Simulation summary

SevenNet-l3i5 (machine-learned potential) run on Ge3Si3N8 [Pm], -0.5% biaxial strain in the (100) plane finished: atomic volume = 11.5 Å3/atom
DFT-PBEsol run on HfCuTeSe [R3m], at 8 GPa finished: atomic volume = 18.7 Å3/atom
DFT-PBE run on SnSi3Ge4 [Pmm2], -1% biaxial strain in the (001) plane finished: atomic volume = 23.5 Å3/atom
DFT (LDA) run on InScN2 [P3m1] finished: theoretical density = 5.412 g/cc, nearest-neighbor distance averaged over all atoms = 2.094 Å, a = 3.511 Å, unit cell dimension c = 5.399 Å, mean distance between the scandium site and the 4 closest atoms = 2.086 Å
DFT (LDA) run on SrRuO3 [P4/mmm] finished: density of states within about 0.4 eV of the Fermi energy = 0.787 states/eV per atom, largest single-site spin moment (m_max) = 0.001 μ_B; vs measured: SrRuO3 (perovskite, Pnma): ordered moment = 1.4 μB (for Ru, neutron diffraction)
PET-OMat-S (machine-learned potential) run on NbTi3O8 [C2/m], +1.5% biaxial strain in the (001) plane finished: E(ε) − E(0) = 4.322 meV/atom, average of the two in-plane principal stresses (tension taken as positive) = 4.178 GPa
DFT-r2SCAN run on VSnS4 [P2/m], +1.6% uniaxial strain along [001], other dimensions held finished: magnetic moment = 0.16 μB per atom
DFT-PBE run on W5MoN6 [Pmm2], +2.25% shear strain between [010] and [001] finished: density of states within about 0.4 eV of the Fermi energy = 0.469 states/eV per atom, E(ε) − E(0) = 1.144 meV/atom, shear stress = 1.378 GPa